Compound & Symmetry & Case & Theory & Remark & Surface formation energy [J/m²] \\
\hline
Sr3(SO4)F4 & Pmma & (021) surface & DFT-r2SCAN & - & 0.5 \\
La3Cu3Sn2Se2 & I213 & (301) surface & DFT-r2SCAN & perhaps lowered by a distortion & 0.8 \\
Ac1 C2 Ni1 & Pmc2$_1$ & (102) face, spin polarisation off & DFT-r2SCAN & - & 1.1 \\
Pd1 Sn2 & Fm$\bar{3}$m & (100) face & DFT-PBEsol & - & 0.8 \\
Zr4Mn3Fe3Si2 & P-6m2 & (10-13) surface & DFT-r2SCAN & - & 2.2 \\
Hg2 S1 Se3 Zn2 & Pc & (012) face & r2SCAN+rVV10 & - & 0.4 \\
CuGeO3 & C2/m & (100) surface, another cut & r2SCAN+U+rVV10 & - & 0.4 \\
Er4 Mg3 Si2 & P2/m & (10$\bar{2}$) face & DFT-r2SCAN & - & 1.1 \\
Sc3WRe5 & R-3m & (0001) surface & DFT-PBEsol & - & 2.8 \\
Mg7 Mo1 Sb16 Sn8 & P$\bar{4}$ & (110) face & r2SCAN+rVV10 & - & 0.6 \\
Ni1 Pd4 & I4/m & (100) face & DFT-r2SCAN & - & 1.9 \\
Ag1 Hg7 Mg8 Te16 & P$\bar{4}$ & (112) face & DFT-r2SCAN & - & 0.3 \\
RbKSn2 & I41/acd & (301) surface & r2SCAN+rVV10 & perhaps lowered by a distortion & 0.3 \\
O8 Sn7 & P2$_1$/c & (100) face & DFT-r2SCAN & - & 0.1 \\
Ni1 Pd5 & P4/nmm & (102) face & DFT-r2SCAN & - & 1.8 \\
GdHg8Zn7PSe8S7 & R3m & (01-18) surface & r2SCAN+rVV10 & - & 0.5 \\
As6 Ca8 Cd7 Se6 & Cm & (133) face & DFT-r2SCAN & - & 0.6 \\
Ag3 Ge2 P6 Si3 & I$\bar{4}$3m & (211) face & DFT-r2SCAN & may be polar & 1.0 \\
Ag1 Cu1 K1 S4 Sb1 & I$\bar{4}$ & (101) face & r2SCAN+rVV10 & - & 0.3 \\
In3 K2 O6 Tl1 & C2/m & (001) face & DFT-r2SCAN & - & 0.3 \\
LaIr2Al9 & P6/mmm & (11-20) surface & DFT-r2SCAN & - & 1.3 \\
Cu1 Ge2 Hf3 In1 Pt2 & P3m1 & (11$\bar{2}$0) face & DFT-r2SCAN & - & 2.1 \\
Co2 Fe2 N1 O3 & Cmm2 & (201) face & DFT-r2SCAN & perhaps lowered by a distortion & 0.9 \\
Ti3VReCoO & I41md & (101) surface & DFT-r2SCAN & - & 2.5 \\